DFT results

Y2Os3Si5 [#58] was studied in DFT-r2SCAN, where its density equals 9.07 g/cm³, its energy above competing phases equals -44 meV/atom, its cohesive energy equals 6.39 eV/atom and its states at Fermi level equals 0.15 per eV per atom.
Sc3Hf4TaN8(01-12) surface [#166] was studied in RPBE, where its adsorption energy of H by RPBE equals -0.47 eV.
Within DFT-r2SCAN, Ta2C(10-11) surface [#166] is found to have a work function of 4.25 eV.
TlHf9TaO21 [#2] was studied in DFT-r2SCAN, where its formation energy equals -3.56 eV per atom.